{"compound": "MoP", "space_group": "P-6m2, #187", "system": "suspended (0001)-oriented film, 0.48 nm in thickness,, 3 atomic layers, Mo-terminated on both sides, T = 300 K, transport along [11-20]", "method": "PBEsol on rescaled r2SCAN geometries", "remark": "not checked against measurements", "ballistic conductance per unit width at E − EF = -0.2 eV [G₀/nm]": 8.71, "ballistic conductance per unit width at E − EF = -0.1 eV [G₀/nm]": 7.80, "ballistic conductance per unit width at E − EF = +0.1 eV [G₀/nm]": 8.01, "ballistic conductance per unit width at E − EF = +0.2 eV [G₀/nm]": 8.52}
{"compound": "NbSi2", "space_group": "P6_222, #180", "system": "suspended (10-10)-oriented film, 0.37 nm in thickness,, [1-210] transport at 300 K, 5-atomic-layer slab with two Si-terminated surfaces, each cleaved 0.66 Å above the underlying Si layer", "method": "RPBE on rescaled r2SCAN geometries", "remark": "not checked against measurements; very sensitive to the Fermi level", "ballistic conductance per unit width at E − EF = -0.2 eV [G₀/nm]": 2.91, "ballistic conductance per unit width at E − EF = -0.1 eV [G₀/nm]": 2.56, "ballistic conductance per unit width at E − EF = +0.1 eV [G₀/nm]": 3.38, "ballistic conductance per unit width at E − EF = +0.2 eV [G₀/nm]": 3.19}